Simulation summary

When SnCd2La5 (I4/mcm) is calculated with AM05 (remark: doubtful: it includes the strain energy of another functional's geometry), the formation energy is -0.35 eV atom⁻¹.

When TlNa2SbO4 (I-42m) is calculated with DFT-r2SCAN, the formation energy is -1.54 eV atom⁻¹.

When ZrAl2SrO6 (R32) is calculated with DFT-PBEsol, the formation energy is -3.11 eV atom⁻¹.

We ran DFT (LDA) on AgCaAsS4 (C2) (remark: doubtful: it includes the strain energy of another functional's geometry) and found that its formation energy is -0.62 eV atom⁻¹.

When Al3Zn3Ta2 (Pmmm) is calculated with DFT-PBEsol, the formation energy is -0.18 eV atom⁻¹.

We ran DFT-PBEsol on Ba2SbGeAs (P21/m) and found that its formation energy is -0.83 eV atom⁻¹.

We ran DFT-PBEsol on enargite Cu3AsS4 and found that its formation energy is -0.24 eV atom⁻¹. In the lab, it shows a formation enthalpy of -0.2319 eV/atom (enargite, 298.15 K).

We ran BLYP on In2Al2AsSb3 (Fmm2) and found that its formation energy is -0.35 eV atom⁻¹.

When Ga5NiSc (P4/mmm) is calculated with DFT-r2SCAN, the formation energy is -0.47 eV atom⁻¹.

When Zr2TiVS8 (P-3m1) is calculated with rev-vdW-DF2, the formation energy is -1.42 eV atom⁻¹.

When Ba4AsBr5 (Immm) is calculated with SOGGA, the formation energy is -2.04 eV atom⁻¹.

We ran DFT-PBEsol on NbY6S12 (R-3) and found that its formation energy is -1.78 eV atom⁻¹.

When NbWMoSe6 (P3m1) is calculated with OFR2 (remark: doubtful: it includes the strain energy of another functional's geometry), the formation energy is -0.75 eV atom⁻¹.

When ε-InSe is calculated with rVV10, the formation energy is -0.48 eV atom⁻¹. Experiment gives InSe (phase not stated) a formation enthalpy of -118 kJ/mol (298.15 K).

When CoGdC2 (Cc) is calculated with SevenNet-l3i5 (machine-learned potential), the formation energy is -0.41 eV atom⁻¹.

We ran MACE-MPA-0 (machine-learned potential) on In3P2Sb (I4/mmm) and found that its formation energy is 0.06 eV atom⁻¹.